Formula  Symmetry  Case  Theory  Remark  Result
Cu growth on Cu(111) by thermal ALD from Cu(P(CH₃)₃)(acetylacetonate) and then HCHO  -  doses: 10 Pa for 2 s then 100 Pa for 10 s, with 5 s purges, acac: acetylacetonate  a mean-field microkinetic model on rev-vdW-DF2 (worse than guessing on published processes)  this model missed its lab check; the model has no sink for the precursor's carbon, so any that stays limits growth; unlimited, CVD-like growth from an endless supply of gas, with solid C favoured  net Cu atom uptake per ALD cycle at 300 °C 54 atoms/nm²
wurtzite GaN  P6₃mc  Be_Ga-Mn_Ga pair, charge +1, spin 1, about Cs symmetry, nucleus: Ga with 4 N at 1.93 to 2.01 Å, 3.2 Å from the atom with the most spin, mean of 2 alike  DFT-HSE06  -  ⁶⁹Ga quadrupole coupling constant 21.7 MHz; quadrupolar asymmetry parameter ηQ 0.21; Voronoi atomic spin population ρ 0.007 electrons; s-orbital spin population in the atom's PAW sphere 0.003 electrons; p-orbital spin population in the atom's PAW sphere 0.006 electrons
monoclinic HfO₂  P2₁/c  Sr_Hf-V_O pair, charge +1, spin 1/2, on the O site with 3 Hf at a mean 2.08 Å, about C1 symmetry, nucleus: Hf with 7 O at 2.06 to 2.24 Å, 3.54 Å from the atom with the most spin  r2SCAN on HSE06 geometries  this charge is never the stable one  Voronoi atomic spin population ρ -0.003 electrons
additional N atom in a-W₆₄B₂₀N₁₆  -  one cell, deepest site, nearby atoms: W (2.00, 2.05, 2.12, 2.13, 2.23 Å)  DFT-r2SCAN  a learned potential made the glass  frequency of the lowest of three localized N vibrations with the host held fixed 510 1/cm; N vibrational frequency (host atoms fixed, middle of three modes) 573 1/cm; vibration frequency of the stiffest of the three nitrogen modes in a static host 665 1/cm